First-principles data

Calculations on NiFe(100) (Pmmn) (5.0 Å film) with r2SCAN meta-GGA yield a vacuum work function of 4.16 eV.
With r2SCAN meta-GGA, we obtain for Ga_Si in SnGeSi (P-3m1) (1 in 8) an electronic DOS in a window of about ±0.4 eV centered on the Fermi energy of 0.122 states/eV per atom.